Task: estimate the GFN1-xTB (tight binding) result for Ge₁₃C₃ (Cm, #8) (remark: doubtful: it relaxed to a cell whose proportions differ from the given one's by over 8%).
Answer: Voigt–Reuss–Hill shear modulus 27.43 GPa and Young's modulus (Voigt–Reuss–Hill average) 72.82 GPa

Q: What does GFN1-xTB (tight binding) give for In₆AlP₅As₂ (R3m, #160)?
A: The Voigt–Reuss–Hill shear modulus is 21.27 GPa, the Young's modulus (Voigt–Reuss–Hill average) is 57.37 GPa, the elastic stiffness c11 is 93.09 GPa, the elastic stiffness c12 is 50.95 GPa, the elastic stiffness c13 is 43.41 GPa and the elastic stiffness c33 is 107.0 GPa.

Q: What does MACE-MPA-0 (machine-learned potential) give for Ag₃PO₃ (R3c, #161)?
A: The Voigt–Reuss–Hill shear modulus is 14.81 GPa, the Young's modulus (Voigt–Reuss–Hill average) is 41.59 GPa, the elastic stiffness c11 is 91.86 GPa, the elastic stiffness c12 is 54.94 GPa, the elastic stiffness c13 is 55.67 GPa and the elastic stiffness c33 is 151.2 GPa.

Q: What does MACE-MPA-0 (machine-learned potential) give for Ce₂HfO₆ (Immm, #71)?
A: The Voigt–Reuss–Hill shear modulus is 65.39 GPa, the Young's modulus (Voigt–Reuss–Hill average) is 176.7 GPa, the ΔE relative to P3̄m1 is 2.96 meV atom⁻¹, the Poisson's ratio (Voigt–Reuss–Hill average) is 0.351, the polycrystalline longitudinal sound velocity is 5.947 km/s and the transverse elastic wave velocity in the polycrystal is 2.846 km/s.